According to DFT (LDA), an uncharged 180° domain wall in an SnS-type monolayer of Ge2STe (Ge and S above, Ge and Te below) (started on a row with an upper metal, two walls per 10 cells) (remark: not checked against measurements; the wall may be at a saddle, and functionals differ widely) has a wall energy (negative if stripes are preferred) of 62.41 meV/Å, a wall width (from the steepest gradient between rows) of 7.3 Å and a peak polar displacement between the walls as a share of the uniform layer's of 1.
According to r2SCAN+rVV10, SnS-type SnGeS$_2$ monolayer with upper Ge–S and lower Sn–S sublayers, uncharged 180° domain wall (wall begun between two rows, 2 walls / 10 cells) (remark: not checked against measurements; the wall may be at a saddle, and functionals differ widely) has a wall energy (negative if stripes are preferred) of 119.13 meV/Å, a wall width (from the steepest gradient between rows) of 2.4 Å and a peak polar displacement between the walls as a share of the uniform layer's of 1.05.
At the r2SCAN+rVV10 level, an uncharged 180° domain wall in an SnS-type monolayer of GeSe (at -2% strain along the armchair axis with the other axis held, started on a row with an upper metal, two walls per 10 cells) (remark: not checked against measurements; the wall may be at a saddle, and functionals differ widely) shows a wall energy (negative if stripes are preferred) of 163.40 meV/Å, a wall width (from the steepest gradient between rows) of 4.6 Å and a peak polar displacement between the walls as a share of the uniform layer's of 1.04.